crystal  case  functional  effective CN of Nd  mean bond length around Nd [Å]  effective CN of Zr  mean bond length around Zr [Å]  effective CN of O  mean bond length around O [Å]
polar orthorhombic (Pca21) ZrO2 with Nd on 6.25% of the cation sites and compensating vacancies on 1.56% of the O sites  clamped to the polar phase's (001) plane at 0% biaxial strain, in its own lowest orientation, one quasi-random Zr30Nd2O63 cell  r2SCAN+rVV10  6.5  2.351  6.6  2.144  3.3  2.149